{"compound": "CsBrCl2", "space_group": "R-3m", "method": "DFT-PBEsol", "directionally averaged hole effective mass (harmonic mean) [m_0]": 1.994, "isotropic shear modulus μ (Hill approximation) [GPa]": 6.29, "modulus of elasticity (Hill average) [GPa]": 16.13, "elastic stiffness c11 [GPa]": 22.29, "elastic stiffness c12 [GPa]": 9.05}
{"compound": "KBiW2O8", "space_group": "I-4", "method": "DFT-PBEsol", "remark": "doubtful: two programs disagree under PBEsol", "directionally averaged hole effective mass (harmonic mean) [m_0]": 2.188}